DFT results

SrPb3 [Pm-3m] was studied in SevenNet-0 (machine-learned potential), where its ΔH$_{mix}$ from the Fm-3m end members Sr and Pb equals -355.1 meV per atom.